Calculated properties

formula & space group & method & remark & result \\
\hline
WMoNaCs$_{3}$O$_{8}$ & P3m1 & HSE06 & - & calculated band gap 6.4 eV \\
Ga7AlP8 & R3m & HSE06 & - & calculated smallest direct gap 2.572 eV \\
RuOsSb$_{4}$ & P2/m & PET-MAD-S 1.6 (machine-learned potential) & - & bulk modulus 120 GPa \\
SnAu$_{3}$Ag & Cm & r2SCAN-L & doubtful: it includes the strain energy of another functional's geometry & formation energy 0.0 eV/atom \\